| Compound | Symmetry | System | Theory | E(ε) − E(0) [meV per atom] | Axial stress under uniaxial loading (tensile positive) [GPa] |
|---|---|---|---|---|---|
| trigonal In₄Ga₂As₃Sb₃ | P3m1 | +0.5% axial strain in the [11̄00] direction | r²SCAN | 0.165 | 0.351 |